| Formula | Symmetry | Case | Theory | Remark | Result |
|---|---|---|---|---|---|
| gas-phase reaction GaBr3(NH2Me) → GaBr3 + MeNH2 | - | - | PBE0-D3(BJ) | - | Ga-N bond distance to the departing ligand in the reactant complex 2.055 Å; summed Wiberg-Mayer bond order to the departing ligand 0.45; relaxed bond force constant k_relaxed for the bond that dissociates 128 N/m; net charge on the dissociating ligand in the undissociated reactant from Bader analysis 0.16 e; electronic dissociation energy to unrelaxed fragments 176 kJ mol⁻¹ |
| bromellite (beryllium oxide) | - | Li dopant on a Be site paired with a B dopant on a Be site, charge 0, Cs symmetry, atom: the defect's Li, with 4 O as neighbours | r²SCAN | - | highest single-atom vibrational wavenumber with all other atoms frozen 651 cm^-1; single-atom vibrational frequency along the axis of intermediate stiffness with all other atoms frozen 622 cm^-1; lowest principal Einstein frequency of the atom with the rest of the lattice held fixed 601 cm^-1 |
| (Er, Ta) co-doped rutile TiO2 with 1 Er and 1 Ta on Ti sites in 8 formula units | - | lowest-energy arrangement identified, zero stress, space group Cm (No. 8), axes of the ideal rutile cell with a ≤ b | r2SCAN+rVV10 | not checked against measurements; undoped rutile TiO2 comes out much too soft; includes local shifts around the defects | average a-axis polar displacement of titanium atoms 0.030 Å; average Ti polar off-centering along b 0.030 Å; average polar displacement of Ti along c 0.004 Å |
| P substituting for Al at the Σ3 (112)[1-10] symmetric tilt grain boundary in L12 Al3Sc | - | solute coverage of 0.61 nm⁻² | LAK + Landauer transport | the same calculation in r2SCAN missed its lab check on pure metals' clean boundaries; may not be converged | impurity-induced excess boundary resistance (resistance × area) 0.020 fΩ m²; specific resistance 1.80 fΩ m²; electron reflection coefficient R (mean) 50.2 %; ballistic Landauer conductance per unit area 0.2793 ×10¹⁵ S/m² |
| V_O in amorphous Ga-Zn-O (Ga:Zn = 1:5 at. ratio) | - | 150-atom supercell, sample 3 | r²SCAN | a learned potential made the glass; not checked against measurements | mean energy over all O sites relative to the most stable form found, charge +2, each only locally relaxed 1.70 eV; spread (standard deviation) of the site energies over all O sites in charge state +2, each locally relaxed 0.70 eV |
| 1L-MoS2 after S → 2 O exchange at 8.6 S sites per nm² | - | reaction S(surface) + 2 H2O(g) → 2 O(surface) + H2S(g) + H2(g), 1.40 nm² surface cell | RPBE//r2SCAN+rVV10 | not checked against measurements; a rebuilt layer, which a real surface needn't reach | mean energy change of the reaction on going from zero to this coverage 2.65 eV; mean differential reaction energy over the coverage step from 5.7 per nm² to this coverage 2.77 eV |
| 4H-SiC | P63mc | Pt on C's site, 4H polytype, quasi-cubic (k) C site, charge +2, no free-carrier scattering, 1e20 defects/cm³, averaged over directions | r2SCAN + T-matrix and Boltzmann transport | this method missed its lab check on dopants that give free carriers; the defect's scattering is probably a little low | phonon thermal conductivity at 200 K 146 W/(m K); phonon thermal conductivity at 400 K 97.4 W/(m K); phonon thermal conductivity at 600 K 74.8 W/(m K) |
| BaRh3Pb6 | Cmcm | at the r2SCAN equilibrium geometry, lattice constants ordered c < a < b | LAK + Boltzmann transport with a constant mean free path | the same calculation in r2SCAN missed its lab check; the mean Hall coefficient's sign depends on the scattering that is assumed; so anisotropic that a polycrystal's value can lie far from the mean | ordinary low-field Hall coefficient R_H for B ∥ a at 295 K (negative for electrons) -1.10 ×10⁻¹⁰ m³/C; ordinary low-field Hall coefficient R_H for B ∥ b at 295 K (negative for electrons) 2.75 ×10⁻¹⁰ m³/C; ordinary Hall resistivity per unit field ρ_H/B at 295 K for weak B along c (negative for electron-like conduction) -5.81 ×10⁻¹⁰ m³/C; orientation-averaged normal Hall coefficient at 295 K (low field, negative for n-type conduction) -1.39 ×10⁻¹⁰ m³/C |
| gas-phase EI fragmentation pathway NbOF3 + e⁻ → NbF3 + O⁺ + 2e⁻ | - | - | CCSD(T)//ωB97X-D3(BJ) | not checked against measurements; a large triples correction; a ground state's spin is unsure | thermodynamic energy threshold E_thr at 0 K 21.39 eV |
| chlorine-terminated Si(111) surface | - | reaction GeCl2(g) + Cl* → GeCl3* (insertion in a surface bond) at a surface Si atom, 1.15 nm² supercell | transition-state theory on r2SCAN+rVV10 | not checked against measurements | lg(k/s⁻¹) for passage over the barrier from the adsorbed state at 800 °C 4.3 |
| SiHI2(a) → SiHI(a) + I(a) on the Si-terminated (10-12) face of TaSi2 | - | - | harmonic transition-state theory on optB88-vdW//rev-vdW-DF2 | the same calculation in rev-vdW-DF2 missed its lab check on barriers; the surface itself rearranges; no saddle, as the path falls straight to the products | 300 °C reverse rate constant per site at unit coverages, log10(k/s⁻¹) 5.0 |
| isolated neutral Fe–Cu diatomic system | - | b = 0 trajectory on the lowest electronic state found, as a function of relative translational energy | scalar-relativistic CCSD(T) | not checked against measurements | minimum interatomic separation R_min in a collision at 3000 eV 0.3737 Å |
| SiH2 adsorbed on the Ir (211) facet | - | - | r2SCAN+rVV10//rev-vdW-DF2 | the same calculation in rev-vdW-DF2 missed its lab check; some starts fell apart, so it may be short-lived | ΔE_form (ref. SiH4(g) and H2(g)) -2.10 eV |
| fully passivated Ge(100)-2×1 with one OH on each dimer atom along one side of the row and one H on each along the other | - | band of the symmetric C-H stretch of CH3 bonded to N (6 modes per cell) at the reacting site after the step O-H* + Hf(NMe2)4 → O-Hf(NMe2)3* + HNMe2, cell area 1.3 nm² | r2SCAN+rVV10 | the product may have lower forms | avg. bond length (stretching bonds) 1.101 Å; bond-projected interatomic force constant in Cartesian coordinates 27.4 eV/Å² |
| HCOOH on Cp-precovered Rh(111) (1.9 Cp/nm²) | - | surface cell area 1.57 nm² | RPBE//rev-vdW-DF2 | the same calculation in rev-vdW-DF2 missed its lab check on clean surfaces; an adsorbed state may be short-lived | adsorption energy, with more negative values meaning stronger binding 0.07 eV |
| clean Mo(110) surface | - | reaction MoO2(acac)2 → MoO(acac)2* + O* (MoO2(acac)2 = bis(acetylacetonato)dioxomolybdenum), 1.54 nm² supercell | r2SCAN+rVV10 | not checked against measurements; a structure isn't fully relaxed; other bonds change too | reaction energy to the adsorbed products relative to the separated reactants (annealed surface) -7.48 eV |